DFT results

Compound  Symmetry  Functional  Remark  Energy of formation [eV per atom]
Pt₂CoNiGe₂  P4̄m2  vdW-DF-C09  doubtful: it includes the strain energy of another functional's geometry  -0.27
CdMg₃S₃Te  R3m  PBEsol  -  -1.05